Calculated properties

| compound | space group | theory | density [g/cm³] | mean distance to the nearest neighbour [Å] | lattice constant a [Å] | lattice constant c [Å] | mean distance from the Ru site to its 12 nearest neighbours [Å] |
|---|---|---|---|---|---|---|---|
| W2RuAl5 | P4/mmm | DFT-PBEsol | 8.521 | 2.682 | 3.793 | 8.175 | 2.726 |